When the gas-phase dissociation (SiMe2OMe)2O⁺ (rearranged) → CH3OSi(CH3)2OSi(CH3)2OCH2 + H⁺ (parent molecule: 1,3-dimethoxytetramethyldisiloxane) is calculated with ωB97M-V//ωB97X-D3(BJ) (remark: not checked against measurements), the E_diss at 0 K is 8.97 eV.

We ran RPBE ΔSCF on r2SCAN+rVV10 geometries on a surface Ir atom (bonded to H and 9 Ir; level with the adsorbate-free surface's top heavy atom; one of 5 alike) beside reacted H2Se (split into Se (on Ir) and 2 × H (on Ir)) on clean Ir(111) surface (coverage 0.98 per nm²) (remark: its lab check passed, but had no case like this; other products may be lower) and found that its Ir 4f7/2 core-level binding energy relative to EF (calibrated against one experimental peak) is 60.36 eV and its Ir 4f7/2 binding energy shift relative to the substrate peak is -0.44 eV.

We ran harmonic transition-state theory on rev-vdW-DF2 on the reaction CH3CHCH2* → CH3CCH2* + H* on N-terminated ε-TaN(10-11) (remark: this method missed its lab check on barriers) and found that its lg(k_fwd/s⁻¹) at 200 °C is 5.7, its lg(k_fwd/s⁻¹) at 300 °C is 7.0, its lg(k_fwd/s⁻¹) at 400 °C is 8.0, its lg(k_rev/s⁻¹) at 300 °C, site-normalised, unit coverages is 1.2 and its log10 of the fraction of gas-phase collisions with the surface that lead to reaction at 300 °C is 0.0.

We ran transition-state theory on HSE06-D3(BJ)//r2SCAN+rVV10 on H2 adsorbed on methyl-terminated amorphous SiO₂ (model SiOCH, 2.8 Si-CH₃ nm⁻² and 1.4 OH nm⁻²) with MoCl₅ chemisorbed via O-H* + MoCl₅ → O-MoCl₄* + HCl (1.45 nm² cell) (remark: not checked against measurements; one patch of a glass that a learned potential made; the reference surface relaxed to a lower form; the slab may have a lower form) and found that its base-10 logarithm of the rate constant for desorption of the intact molecule in s⁻¹ at 150 °C is 12.3, its base-10 logarithm of the rate constant for desorption of the intact molecule in s⁻¹ at 250 °C is 12.2, its base-10 logarithm of the rate constant for desorption of the intact molecule in s⁻¹ at 350 °C is 12.1 and its base-10 logarithm of the rate constant for desorption of the intact molecule in s⁻¹ at 450 °C is 12.0.

We ran rev-vdW-DF2 on H₂O* → OH* + H* on ethylbenzene-precovered Ru(0001) (1.3 molecules/nm²) (1.59 nm² cell, PhEt: ethylbenzene) (remark: this method missed its lab check on clean surfaces' barriers) and found that its barrier height from the adsorbed reactant to the transition state is 0.58 eV and its Ea of the reverse step, with the products adsorbed apart as the reference is 1.07 eV.

When an In atom (bonded to 6 O at 2.08 to 2.21 Å) in a-In–Ga–Zn–O with cation ratio In:Ga:Zn = 2:2:1 (defect-free, quenched sample 1) is calculated with HSE06 on r2SCAN geometries (remark: such values missed their lab check, which had only other elements; a learned potential made the glass), the C_Q(¹¹⁵In) is 67 MHz.

When the reaction O(surface) + 2 HF(g) → 2 F(surface) + H2O(g) on initially bare amorphous Al2O3, after replacing 7.2 O per nm² by 2 F each (1.11 nm² cell) is calculated with (RPA+rSE)@PBEsol//r2SCAN+rVV10 (remark: not checked against measurements; a rebuilt layer, which a real surface needn't reach; one patch of a glass that a learned potential made; the slab may be too thin), the average reaction energy from zero to this coverage is -1.95 eV.

We ran r²SCAN on interstitial He in wurtzite ZnO (P63mc) (in the lowest form on its migration path) (remark: not checked against measurements) and found that its minimum principal component of the elastic dipole tensor for q = 0 (positive = expansive) is 2.0 eV, its median of the three elastic dipole tensor eigenvalues for the defect with charge 0 (positive when the crystal tends to expand) is 3.4 eV and its largest principal value of the elastic dipole tensor in charge state 0 (positive for lattice expansion) is 3.4 eV.

We ran LAK + Landauer transport on Ti at the Σ3 (112)[1-10] symmetric tilt grain boundary (coherent twin) in bcc Mo (substituting for Mo, 1.37 solute atoms per nm²) (remark: the same calculation in r2SCAN missed its lab check on pure metals' clean boundaries; the solute hardly binds there; the solute's site lies off the boundary plane; may not be converged) and found that its ΔγGB (specific resistance change from the clean GB) is 0.060 fΩ m², its RA is 0.736 fΩ m², its average probability of electron reflection is 45.9 % and its areal Landauer conductance is 0.6235 ×10¹⁵ S/m².

When the gas-phase ion-pair formation e⁻ + PCl2(NEtMe) → PCl(NEtMe)⁺ + Cl⁻ + e⁻ is calculated with B2GP-PLYP-D3(BJ)//ωB97X-D3(BJ) (remark: not checked against measurements), the 0 K thermochemical threshold energy is 6.39 eV.

When L12 ScPd₃ (Pm3̄m, No. 221) (r2SCAN structure) is calculated with GGA-PBEsol, the Sharvin conductance per unit area through the (001) plane is 0.603 ×10¹⁵ S/m², the Sharvin conductance per unit area through the (110) plane is 0.658 ×10¹⁵ S/m² and the Sharvin conductance per unit area through the (111) plane is 0.692 ×10¹⁵ S/m².

We ran r2SCAN + T-matrix and Boltzmann transport on Ga-site Be (Be_Ga) in hexagonal GaN (charge -1, no free-carrier scattering, 1e20 defects/cm³) (remark: this method missed its lab check on dopants that give free carriers; the defect's scattering is probably a little low) and found that its average phonon-defect scattering rate at 1 THz due to force-constant changes only is 0.0066 ns⁻¹, its average phonon-defect scattering rate at 1.5 THz due to force-constant changes only is 0.045 ns⁻¹, its average phonon-defect scattering rate at 2 THz due to force-constant changes only is 0.19 ns⁻¹, its average phonon-defect scattering rate at 3 THz due to force-constant changes only is 1.6 ns⁻¹, its average phonon-defect scattering rate at 4 THz due to force-constant changes only is 11 ns⁻¹ and its average phonon-defect scattering rate at 6 THz due to force-constant changes only is 32 ns⁻¹.

When P42/nmc ZrO₂ containing 1.56% uncompensated V_O per O site (clamped to the polar phase's (001) plane at 0% biaxial strain, in its own lowest orientation, Zr32O63 cell) is calculated with GGA-PBEsol (remark: the same calculation in r2SCAN+rVV10 missed its lab check), the mean static dielectric constant at fixed strain is 57.5, the strain-clamped static relative permittivity normal to the film, fourfold axis perpendicular to the film normal is 77.1, the lowest principal clamped static permittivity ε^S is 19.2, the middle principal static relative permittivity at fixed strain is 75.5 and the largest principal low-frequency dielectric constant, clamped (fixed strain) is 77.9.

When gaseous cyclo[CH(SiI3)CHCHCHCH] (10 Pa in 100 Pa of N2) is calculated with unimolecular rate theory on CCSD(T)//PBE0-D3(BJ) (remark: the same calculation in ωB97M-V missed its lab check on main-group rates; faster routes may be missing), the log₁₀ k_uni,tot (s⁻¹), upper bound for one-step decomposition at T = 100 °C is -20.5, the log₁₀ k_uni,tot (s⁻¹), upper bound for one-step decomposition at T = 200 °C is -11.9, the log₁₀ k_uni,tot (s⁻¹), upper bound for one-step decomposition at T = 300 °C is -6.3, the log₁₀ k_uni,tot (s⁻¹), upper bound for one-step decomposition at T = 400 °C is -2.3 and the temperature at which the upper bound on the total single-step unimolecular decomposition rate constant reaches 0.01 s⁻¹ is 410 °C.

We ran r2SCAN+rVV10 on the reaction Si-H + H2 → Si-H + H2 of one molecule with one Si-H bond in hydrogenated amorphous silicon, with 10% H (modelled as H12Si108) (at one 1.49 Å bond picked for a low transition state, with the attacked Si bonded to 2 H and 2 Si, and the leaving H to 1 Si) (remark: this method missed its lab check on reaction energies; a learned potential made the glass; some cells of the glass have a lower form; an exchange, so it measures only a rearrangement of the glass) and found that its net reaction energy (zero at infinitely separated molecule and glass, byproduct evolved as free gas, exothermic negative) is 0.00 eV.

When an O atom (neighbours In at 2.08 Å (which has 5 O), In at 2.13 Å (4 O), In at 2.23 Å (6 O); 3.17 Å from the defect) at an O vacancy (charge +1; the missing O was bonded to 1 In and 2 Ga; nearest metals Ga at 1.7 Å, In at 2.1 Å, Ga at 2.5 Å, In at 3.1 Å and Ga at 3.6 Å) in amorphous In-Ga oxide (In:Ga = 1:2) is calculated with LAK on r2SCAN geometries (remark: not checked against measurements; a learned potential made the glass; this form is never the stable one in HSE06), the ¹⁷O isotropic hfcc is -22.6 MHz, the oxygen-17 principal hyperfine parameter A of smallest magnitude is -13.8 MHz, the ¹⁷O HFC tensor principal value of intermediate magnitude is -14.2 MHz and the principal ¹⁷O HFCC (largest in magnitude) is -39.9 MHz.